{"formula": "clean Ni(111) surface", "case": "etch step NF3(g) → 2 F (each on 3 Ni) + NF (on 3 Ni) (NF3 breaking its N-F bond), 0.83 nm² supercell", "xc": "RPBE//r2SCAN+rVV10", "remark": "not checked against measurements", "adsorption energy before reaction (negative if bound) [eV]": 0.42, "energy of the product relative to the separated reactants [eV]": -3.83}
{"formula": "beta-ZrF4 (-111)", "case": "ligand transfer F* + In(CH3)3 → CH3* + InF(CH3)2, which hands CH3 to a top Zr atom (originally bonded to 6 F), 1.80 nm² supercell", "xc": "ωB97M-V//r2SCAN+rVV10", "remark": "not checked against measurements; a ligand has nearly transferred in the adsorbed state", "adsorption energy before reaction (negative if bound) [eV]": -0.78}
{"formula": "clean InAs(001)-β2(2×4)", "case": "reaction CBr4(g) → CBr3* + Br* (dissociative adsorption; CBr3 goes to the As atom and Br to the In atom) at a threefold atom at the trench's edge and the dimer atom that it bears (bare In and bare As), 2.96 nm² cell", "xc": "HSE06-D3(BJ)//r2SCAN+rVV10", "remark": "not checked against measurements", "adsorption energy before reaction (negative if bound) [eV]": -1.02, "E(product) − E(separated reactants) [eV]": -2.82}
{"formula": "α-cristobalite SiO2(101) with 4.9 single silanols per nm²", "case": "reaction O-Fe(C5H5)* + H2S → O-Fe(SH)* + CpH (co-reactant's ligand exchange; following O-H* + FeCp2 → O-Fe(C5H5)* + CpH; the grafted Fe is bonded to one O and one OH of the surface), 1.63 nm² cell", "xc": "HSE06-D3(BJ)//r2SCAN+rVV10", "remark": "not checked against measurements", "adsorption energy before reaction (negative if bound) [eV]": -0.56, "net reaction energy including product desorption, from separated reactants to separated products [eV]": 0.03, "energy of the separated products relative to the separated reactants, at the best site found [eV]": -0.11, "reaction energy ΔE, separated reactants → adsorbed products (before desorption) [eV]": -0.75, "energy needed to release the adsorbed product into the gas phase [eV]": 0.79}
{"formula": "β-Si3N4(0001) with 6.0 NH2 and 6.0 NH per nm²", "case": "etch step (*N)2(*NH)TiF + HF(g) → (*N)2TiF2···*NH2 (HF adding across the Ti-N back bond (to *NH); Ti in place of the reacting Si atom), 1.50 nm² cell", "xc": "HSE06-D3(BJ)//r2SCAN+rVV10 with a ωB97M-V cluster correction", "remark": "not checked against measurements", "reactant adsorption energy (negative if bound) [eV]": -0.70, "energy change on forming the product from the separated reactants [eV]": -0.92}
{"formula": "hydroxylated m-HfO2(-111) (2.3 terminal OH nm⁻², 2.3 bridging OH nm⁻²)", "case": "reaction O-H* + HfCl4 → O-HfCl3* + HCl (first ligand exchange), 1.31 nm² supercell", "xc": "HSE06-D3(BJ)//r2SCAN+rVV10", "remark": "not checked against measurements; other bonds change too", "adsorption energy before reaction (negative if bound) [eV]": -3.21}
{"formula": "hydrogen-terminated InN(000-1) surface", "case": "reaction InCH3(g) + H* → InH(CH3)* (insertion in a surface bond) at a surface N atom, θ_H = 0.75 ML, cell area 1.30 nm²", "xc": "r2SCAN+rVV10", "remark": "not checked against measurements", "adsorption energy before reaction (negative if bound) [eV]": -1.49, "E(product) − E(separated reactants) [eV]": -0.92}
{"formula": "clean m-ZrO2 (001) surface", "case": "etch step CH3F(g) → CH3 (on 1 O) + F (on 2 Zr) (CH3F breaking its C-F bond), cell area 1.07 nm²", "xc": "HSE06-D3(BJ)//r2SCAN+rVV10", "remark": "not checked against measurements; the surface is metastable, as it has a lower form", "reactant adsorption energy (negative if bound) [eV]": -0.76, "energy change on forming the product from the separated reactants [eV]": -2.68}
{"formula": "Ge(111) with every top Ge atom bearing a single H", "case": "etch step (*Ge)GeI3 + I2(g) → *GeI + GeI4(g) (I2 breaking the last Ge-Ge back bond; once the site has reacted with 2 HI), 1.25 nm² supercell", "xc": "HSE06-D3(BJ)//r2SCAN+rVV10", "remark": "not checked against measurements", "adsorption energy before reaction (negative if bound) [eV]": -0.75, "reaction energy ΔE = E(separated products) − E(separated reactants) [eV]": -0.86}
{"formula": "Si(100)-(2×1):H with one H per dimer atom", "case": "etch step Br2(g) → Br (held as an anion, near the surface but with no covalent bond to it) + Br (on a further Si and its neighbour Si), with the surface's Si-Si parted (the first reaction of Br2 near the Si-Si dimer bond of (*Si)2(*SiH)SiBr), cell area 1.18 nm²", "xc": "r2SCAN+rVV10", "remark": "not checked against measurements", "reactant adsorption energy (negative if bound) [eV]": -0.36, "energy change on forming the product from the separated reactants [eV]": -0.06}
{"formula": "clean ZnO(10-10) (wurtzite)", "case": "reaction Si2Cl6 → SiCl3* + SiCl3* (dissociative adsorption; SiCl3 = trichlorosilyl), 1.34 nm² supercell", "xc": "HSE06-D3(BJ)//r2SCAN+rVV10", "remark": "not checked against measurements", "adsorption energy before reaction (negative if bound) [eV]": -2.50, "E(product) − E(separated reactants) [eV]": -3.19}
{"formula": "clean GaP(110)", "case": "etch step SOCl2(g) → Cl (on 1 Ga) + SOCl (on 1 P) (SOCl2 breaking its S-Cl bond), 1.25 nm² supercell", "xc": "rev-vdW-DF2//r2SCAN+rVV10", "remark": "not checked against measurements", "adsorption energy before reaction (negative if bound) [eV]": -0.71, "energy of the product relative to the separated reactants [eV]": -1.64}
{"formula": "hydroxylated anatase TiO2(001) with 4.7×10¹⁴ cm⁻² terminal OH groups", "case": "reaction OH* + HCOOH → O2CH* + H2O (surface group's replacement), 1.28 nm² supercell", "xc": "RPBE//r2SCAN+rVV10", "remark": "not checked against measurements", "adsorption energy before reaction (negative if bound) [eV]": -0.33, "net reaction energy including product desorption, from separated reactants to separated products [eV]": 0.53, "reaction energy ΔE, separated reactants → adsorbed products (before desorption) [eV]": 0.50, "energy needed to release the adsorbed product into the gas phase [eV]": 0.04}
{"formula": "F-terminated Si0.5Ge0.5(100)-(2×1) with one F per dimer atom", "case": "etch step F2(g) → F (on a further Ge and a further Ge) + F (on the site's own Ge), with the surface's Ge-Ge and Ge-F parted, and Ge-F formed (the first reaction of F2 near the Ge-Ge back bond of (*Ge)(*Si)GeF2; once the site has reacted with 1 F2), at a site with one Ge that starts bonded to F at 1.72, F at 1.78, Si at 2.40 and Ge at 2.43 Å, 1.22 nm² cell", "xc": "rev-vdW-DF2//r2SCAN+rVV10", "remark": "not checked against measurements; one random arrangement of the alloy", "reactant adsorption energy (negative if bound) [eV]": -0.13, "energy change on forming the product from the separated reactants [eV]": -5.18}
{"formula": "AlN(10-10) fully covered by NH2 on the top Al sites and H on the top N sites, one per site", "case": "reaction N-AlMe(OiPr)* + N2H4 → N-Al(OiPr)(NHNH2)* + CH4 (co-reactant's ligand exchange; following N-H* + AlMe2(OiPr) → N-AlMe(OiPr)* + CH4; the grafted Al is bonded to one N and one NH2 of the surface), 0.93 nm² supercell", "xc": "ωB97M-V//r2SCAN+rVV10", "remark": "not checked against measurements", "adsorption energy before reaction (negative if bound) [eV]": -0.56, "net reaction energy including product desorption, from separated reactants to separated products [eV]": -0.42, "energy of the separated products relative to the separated reactants, at the best site found [eV]": -1.09, "reaction energy ΔE, separated reactants → adsorbed products (before desorption) [eV]": -0.68, "energy needed to release the adsorbed product into the gas phase [eV]": 0.26}
{"formula": "α-AlF3(01-12) at its sixfold site", "case": "ligand transfer F* + HBr → Br* + HF, which hands Br to a top Al atom (originally bonded to 6 F), 1.92 nm² cell", "xc": "RPBE//r2SCAN+rVV10", "remark": "not checked against measurements", "adsorption energy before reaction (negative if bound) [eV]": -0.25, "reaction energy ΔE = E(separated products) − E(separated reactants) [eV]": 0.48, "reaction energy before product desorption, relative to the separated reactants [eV]": -0.35, "energy of the desorbed gaseous product relative to its adsorbed state [eV]": 0.83}
{"formula": "ZnF2(110)", "case": "ligand transfer F* + CCl4 → Cl* + CFCl3, which hands Cl to a top Zn atom (originally bonded to 5 F), 1.65 nm² cell", "xc": "HSE06-D3(BJ)//r2SCAN+rVV10", "remark": "not checked against measurements", "adsorption energy before reaction (negative if bound) [eV]": -0.67, "reaction energy ΔE = E(separated products) − E(separated reactants) [eV]": -0.48, "reaction energy before product desorption, relative to the separated reactants [eV]": -1.10, "energy of the desorbed gaseous product relative to its adsorbed state [eV]": 0.62}
{"formula": "clean (010) facet of α-MoO3", "case": "ligand transfer O* + CH3COCl → O-CO(CH3)* + Cl*, which hands Cl to a top Mo atom (originally bonded to 6 O), 1.29 nm² supercell", "xc": "r2SCAN+rVV10", "remark": "not checked against measurements; the slab may be too thin", "adsorption energy before reaction (negative if bound) [eV]": -0.41, "energy of the product relative to the separated reactants [eV]": 0.22}
{"formula": "adsorbate-free α-Al2O3(0001)", "case": "etch step *AlBr + *O + HBr(g) → *AlBr-Br + *O-H (HBr splitting its H-Br bond; once the site has reacted with 1 HBr), cell area 1.37 nm²", "xc": "rev-vdW-DF2//r2SCAN+rVV10", "remark": "not checked against measurements", "reactant adsorption energy (negative if bound) [eV]": -0.94}
{"formula": "BaF2(111)", "case": "ligand transfer F* + BCl3 → Cl* + BFCl2, which hands Cl to a top Ba atom (originally bonded to 7 F), 1.48 nm² supercell", "xc": "HSE06-D3(BJ)//r2SCAN+rVV10", "remark": "not checked against measurements", "adsorption energy before reaction (negative if bound) [eV]": -1.78, "reaction energy ΔE = E(separated products) − E(separated reactants) [eV]": -0.99, "reaction energy before product desorption, relative to the separated reactants [eV]": -1.39, "energy of the desorbed gaseous product relative to its adsorbed state [eV]": 0.40}
{"formula": "adsorbate-free β-Ga2O3(010)", "case": "etch step COF2(g) → COF (on 1 Ga and 1 O) + F (on 2 Ga), with the surface's Ga-O parted (COF2 breaking its C-F bond), cell area 1.37 nm²", "xc": "RPBE//r2SCAN+rVV10", "remark": "not checked against measurements; the surface is metastable, as it has a lower form", "reactant adsorption energy (negative if bound) [eV]": 0.02, "energy change on forming the product from the separated reactants [eV]": -2.53}
{"formula": "hydroxylated bixbyite In2O3(111), with 3.4 bridging OH per nm²", "case": "reaction O-InCl2* + H2O → O-InCl(OH)* + HCl (co-reactant's ligand exchange; following O-H* + InCl3 → O-InCl2* + HCl; the grafted In is bonded to one O and one OH of the surface), 1.78 nm² cell", "xc": "RPBE//r2SCAN+rVV10", "remark": "not checked against measurements", "adsorption energy before reaction (negative if bound) [eV]": -0.51, "net reaction energy including product desorption, from separated reactants to separated products [eV]": 0.82, "reaction energy ΔE, separated reactants → adsorbed products (before desorption) [eV]": 0.70, "energy needed to release the adsorbed product into the gas phase [eV]": 0.12}